When C2/m In2Si2O7(110) on Fd-3m Si(111) is calculated with r2SCAN+rVV10 with HSE06 band edges, the valence band lineup (film measured from the substrate) is -3.74 eV and the conduction band lineup (film measured from the substrate) is -0.0808 eV. When the cubic Mg<sub>2</sub>Sn(111)/TiO<sub>2</sub>(101) (P4<sub>2</sub>/mnm) interface is calculated with r2SCAN+rVV10, the work of separation (WoS) is 1.09 J/m2, the smallest cross-interface atomic separation is 1.99 Å and the interface dipole (ID) is -1.32 eV.